Calculations on monoclinic Hg1 Sc16 Se32 Sr7 in C2/m with HSEsol yield a formation energy of -2.0 eV per atom.
Calculations on rhombohedral Al1 As1 Se6 Si3 in R3m with r2SCAN+rVV10 yield a density of 3.67 g/cm³, an energy above competing phases of 84 meV/atom and a cohesive energy of 3.88 eV/atom.
With r2SCAN+rVV10, we obtain for trigonal B2 Br4 Cd1 Dy3 F1 H8 O2 in P3 a density-of-states mass of the electrons of 2.14 mₑ, a density-of-states mass of the holes of 6.63 mₑ, an electrons' least distance to the next band, among the states near their edge of 0.32 eV, an electron mass in the lightest direction of 0.84 mₑ, an electrons' distance to the next band at their edge of 0.40 eV and a hole mass in the lightest direction of 3.17 mₑ.
With r²SCAN, we obtain for monoclinic Lu4 N17 Na2 P1 Si8 in Cm a calculated least direct gap of 3.54 eV.
Calculations on orthorhombic Be1 S2 Zn1 in Pmn2₁ with HSE06 yield a complexity factor of the holes in HSE06 of 4.6, a hole mass in HSE06, in the lightest direction of 0.28 mₑ, a least vertical distance from the holes' band to the next, near its edge, in HSE06 of 0.15 eV, an assured complexity factor of the holes in HSE06 of 3.4 and an assured density-of-states mass of the holes in HSE06 of 1.45 mₑ.
Experiment gives WO2 (monoclinic, P21/c) a density of 10.8 g/cm³ (298 K) and a cohesive energy of 6.6854 eV per atom (0 K). Calculations on WO2 in P63/mmc with r2SCAN+rVV10 yield a density of 10.54 g/cm³ and a cohesive energy of 6.79 eV/atom.
With r2SCAN+rVV10, we obtain for monoclinic Ag1 In1 Se3 Zn1(010) in Cm a surface energy of 0.5 J/m².
Calculations on monoclinic Mg2 S3 Se1 in P2₁ with r2SCAN+rVV10 yield a bulk modulus of 65 GPa.
Calculations on tetragonal Ni2 Si2 Y1 in I4/mmm with r²SCAN yield a formation energy of -0.9 eV per atom.
Calculations on triclinic Fe5 H9 O49 Pb1 S12 in P1 with r2SCAN+U+rVV10 yield a bulk modulus of 24 GPa.
Calculations on tetragonal Ga1 Mg14 Na1 S16 in I4/mmm with HSE06 yield a formation energy of -1.5 eV per atom.
With optB86b-vdW, we obtain for trigonal As2 Te2 W1 in P3m1 a magnetic moment of 0.0 μB per atom.
Calculations on triclinic In₈CAs₇HS₃₁ in P1 with r2SCAN+rVV10 yield a formation energy of -0.3 eV per atom.
Calculations on tetragonal Ba4 Ca1 Hg2 Si2 in I4/mcm (face: (0 0 1)) with r2SCAN+rVV10, with faces that a learned potential relaxed and DFT didn't yield a formation energy of a 5 nm particle, from slabs that a learned potential relaxed and DFT didn't of -0.304 eV per atom.
Calculations on monoclinic Br2 Ca1 O2 Pb2 in C2/m with r2SCAN+rVV10 yield a formation energy of -1.8 eV per atom.
Calculations on monoclinic Ba2 Hf2 O14 S1 Se1 Sn2 Sr6 in C2 with r²SCAN yield a shear modulus of 61 GPa and a Young's modulus of 153 GPa.
With HSE06, we obtain for tetragonal Cu1 Ga1 Si1 Te4 in I-4 a formation energy of -0.3 eV per atom.
With r²SCAN, we obtain for trigonal Be11 Ge1 Se12 in P-31m a volume of 20 Å³ per atom.
With HSE06, we obtain for tetragonal Cl2 Cu1 Hg2 P1 in I-42d a magnetic moment of 0.0 μB per atom.
With r2SCAN+rVV10, we obtain for tetragonal Ga5 Sb1 Se16 Zn6 in P-4 a density of 5.27 g/cm³, an energy above competing phases of 44 meV/atom and a cohesive energy of 3.21 eV/atom.
Calculations on hexagonal In1 N2 Zr3 in P6₃/mmc with r²SCAN yield a shear modulus of 103 GPa and a Young's modulus of 258 GPa.
With TASK, we obtain for tetragonal Ba3 O4 in P4/nmm a calculated excess of the least direct gap over the band gap in TASK of 0.32 eV.
With r²SCAN, we obtain for cubic Hf1 Na3 Ni1 O12 V3 in Ia-3 an overpotential of oxygen evolution of 1.06 V, a free energy of the step from OH to O of 2.29 eV, a free energy of adsorbed OH of 0.74 eV and a distance from 1.6 eV of the free energy of the step from OH to O of 0.69 eV.
With r²SCAN, we obtain for tetragonal Ge1 Ni1 Pt1(111) in P4/nmm (no spin) a surface energy of 1.3 J/m².
With r²SCAN, we obtain for K2AlF5 in P4/mmm a formation energy of -3.5 eV per atom.
With r²SCAN, we obtain for tetragonal niobium dioxide chloride in P4/n a magnetic moment of 0.0 μB per atom.
With r2SCAN+rVV10, we obtain for rhombohedral Ba2 Bi3 La2 in R-3m a density of 6.31 g/cm³, an energy above competing phases of 125 meV/atom and a cohesive energy of 4.03 eV/atom.
With HSE06, we obtain for FeOCl-type titanium(III) oxychloride a largest atomic moment of 0.68 μB and a magnetisation of 0.00 T.
Calculations on CuMg(OH)4 in P21/c with r2SCAN+U+rVV10 yield a volume of 8 Å³ per atom.
Calculations on hexagonal Fe1 N3 Ta2 in P6₃/mmc with r²SCAN yield a bulk modulus of 309 GPa.
With r²SCAN, we obtain for the point defect Heᵢ in monoclinic Ca2 Mn1 N2 in C2/m a binding energy of one added He atom of -1.10 eV, a volume that one added He atom takes up of 5.5 Å³ and a change of the cell's net moment with one He atom added of 0.00 μB.
Calculations on orthorhombic Ge1 Pt2 Si1 in Pmn2₁ with r²SCAN yield a shear modulus of 66 GPa and a Young's modulus of 176 GPa.